Computed values

According to r2SCAN meta-GGA, Sr2Pt3Al5 in Cmc2_1 has a worst-axis resistivity scaling figure of merit ρ0 × λ of 48.1 ×10⁻¹⁶ Ω m².